| crystal | case | method | remark | energy per unit area to cleave the Al3Sc just behind its interfacial layer [J/m^2] |
|---|---|---|---|---|
| coincidence interface of Al3Sc(111) with Ti-terminated TiN(111) | lattices matched 1:4 by surface cells, in-plane rotation 0°, TiN lattice strained to fit by -3.4% and -3.4% | r²SCAN+rVV10 | not checked against measurements; an idealized interface; the partner is strained, as a thick film wouldn't be | 3.06 |